DFT results

| Crystal | Space group | Theory | Formation energy referenced to the P42/nmc phases of HfO2 and ZrO2 [meV per atom] |
|---|---|---|---|
| hafnium zirconium oxide (HfZrO4) | I4_1/a, tetragonal | GGA-PBE | 0.650 |